We ran AM05 on Sb6WO12 (R-3) and found that its mh* (harmonic average over directions) is 1.178 m_0.